Computed values

formula & space group & theory & vertex-corrected QSGW band gap [eV] & vertex-corrected QSGW direct band gap [eV] \\
\hline
Li6MoO6 & R-3 & QSGW with the vertex & 5.50 & 5.58 \\
ilmenite-type TlSbO3 & R-3 & QSGW with the vertex & 4.34 & 4.74 \\